rhombohedral Y₃BiS₆ in R3̄, 600 K | r2SCAN+rVV10 | lattice heat conductivity 1.7 W m-1 K-1 | lattice thermal conductivity κ_l in the absence of isotopic disorder 1.7 W m-1 K-1 | lattice thermal conductivity including grain-boundary scattering (100 nm grains) 1.2 W m-1 K-1 | thermal diffusivity due to phonons 1.1 mm²/s | C_V 1.56 MJ/(m³ K) | heat-capacity-weighted phonon–phonon linewidth in per cent of frequency 3.9
trigonal BaRhAsO₆ in P312, 600 K | r2SCAN meta-GGA | frequency at which the normalised accumulated lattice thermal conductivity reaches 50% 67 cm-1 | frequency at which the normalised accumulated lattice thermal conductivity reaches 90% 212 cm-1
Hg2Cd2ZnSe5 in I-4m2 | r2SCAN+rVV10 | percentage change in lattice constant a for a volume change of 1% 0.36 | percent change in lattice parameter c per 1% change in volume 0.28
monoclinic lithium tetrachlorogallate (LiGaCl₄) in P2₁/c | r2SCAN meta-GGA | vibrational Helmholtz energy A_vib at 50 K 32 meV atom⁻¹ | vibrational Helmholtz energy A_vib at 100 K 27 meV atom⁻¹ | vibrational Helmholtz energy A_vib at 200 K 5 meV atom⁻¹ | vibrational Helmholtz energy A_vib at 298 K -27 meV atom⁻¹ | vibrational Helmholtz energy A_vib at 600 K -167 meV atom⁻¹ | vibrational Helmholtz energy A_vib at 1000 K -413 meV atom⁻¹